Calculations on Y2Sc2InN5 (C2/m) with PET-OMat-S (machine-learned potential) (remark: without LO-TO splitting) yield a highest Γ-point phonon frequency of 575 cm-1.
With SevenNet-l3i5+D3(BJ) (machine-learned potential), we obtain for Ga₃SeS₂ (C2/m) (remark: without LO-TO splitting) a highest Γ-point phonon frequency of 321 cm-1.
Calculations on PdNiGe₂ (Pmn2₁) with MACE-MPA-0 (machine-learned potential) (remark: without LO-TO splitting) yield a highest Γ-point phonon frequency of 240 cm-1.
With MACE-MPA-0 (machine-learned potential), we obtain for InCu₃O₂ (P2) (remark: without LO-TO splitting) a highest Γ-point phonon frequency of 619 cm-1.
With PET-MAD-S 1.6 (machine-learned potential), we obtain for YSc₄N₅ (I4/m) (remark: without LO-TO splitting) a highest Γ-point phonon frequency of 568 cm-1.
Calculations on FeCo₂Pt₃ (C2/m) with EAM (force field) (remark: without LO-TO splitting) yield a highest Γ-point phonon frequency of 242 cm-1.
Calculations on Fe₂SbAsS₂ (Pc) with DFT (PBE) (remark: without LO-TO splitting) yield a highest Γ-point phonon frequency of 442 cm-1.
Calculations on Pb4SSe2Te (C2/m) with MACE-MPA-0 (machine-learned potential) (remark: without LO-TO splitting) yield a highest Γ-point phonon frequency of 164 cm-1.
Calculations on Cu₂InGaO₄ (P-3m1) with DFT (PBEsol) (remark: without LO-TO splitting) yield a highest Γ-point phonon frequency of 724 cm-1.
With SevenNet-l3i5 (machine-learned potential), we obtain for Ir₃Ni₂ (C2/m) (remark: without LO-TO splitting) a highest Γ-point phonon frequency of 249 cm-1.
Calculations on HfNbAlC (P-3m1) with DFT (PBE) (remark: without LO-TO splitting) yield a highest Γ-point phonon frequency of 611 cm-1.
With PET-MAD-S 1.6 (machine-learned potential), we obtain for GeSi₄C (Cm) (remark: without LO-TO splitting) a highest Γ-point phonon frequency of 724 cm-1.
Calculations on SnPt3S8 (P-3m1) with PET-OMat-S+D3(BJ) (machine-learned potential) (remark: without LO-TO splitting) yield a highest Γ-point phonon frequency of 340 cm-1.
Calculations on RuCoAl₂ (P4/mmm) with DFT (PBEsol) (remark: without LO-TO splitting) yield a highest Γ-point phonon frequency of 387 cm-1.
With MACE-MPA-0 (machine-learned potential), we obtain for W₃Mo₄ (C2/m) (remark: without LO-TO splitting) a highest Γ-point phonon frequency of 236 cm-1.
Calculations on CdHgPCl (R3m) with PET-MAD-S 1.6+D3(BJ) (machine-learned potential) (remark: without LO-TO splitting) yield a highest Γ-point phonon frequency of 291 cm-1.